Computed values

When gaseous Ru(C2H4)⁺ (quartet, cation of: (ethylene)ruthenium) is calculated with B2GP-PLYP-D3(BJ)//ωB97X-D3(BJ) (remark: the doublet is spin-contaminated, so the true gap may differ much), the ΔE$_{el}$(quartet → doublet) is 0.60 eV. When $\mathrm{Pd_{Ti}}$ in titanium disilicide (TiSi$_2$) (#70) (a < b < c axis setting) is calculated with PBEsol + defect scattering theory (remark: not checked against measurements), the orientationally averaged specific residual resistivity (dilute limit) is 39.0 μΩ cm per at.%. When Cu(111) with adsorbed CH$_3$CH(CH$_3$)N is calculated with rev-vdW-DF2 (remark: this method missed its lab check), the E$_f$ [CH$_4$(g)/NH$_3$(g)/H$_2$(g) reference] is 2.38 eV. When the $\mathrm{B_{Ga}}$–$\mathrm{V_{Ga}}$ complex in wurtzite gallium nitride (#186) (spin-polarized, total moment 2 μB at charge state +1 and 3 μB at charge state 0) is calculated with DD-r2SCAN (remark: the same atoms are lower as another defect; may be a broken-symmetry spin state; the spin is unsure), the mass-weighted structural difference ΔQ = (Σ m$_i$ ΔR_i²)^½ between charge states +1 and 0 is 1.83 amu^½ Å and the peak atomic displacement for the +1/0 charge-state pair is 0.18 Å.